DFT results

Crystal & Symmetry & Functional & Rigidity modulus [GPa] & Young's modulus [GPa] \\
\hline
hexagonal Cr1 Ge1 Ta1 & P-62m & DFT-PBEsol & 111 & 287 \\
tetragonal Ac4 La3 Te8 & I4/mmm & r²SCAN+rVV10 & 24 & 62 \\
monoclinic Bi2 K2 Mg4 Se1 Te1 & P2_1 & r²SCAN+rVV10 & 17 & 42 \\
HfTi2B6 & P6/mmm & r²SCAN+rVV10 & 263 & 591 \\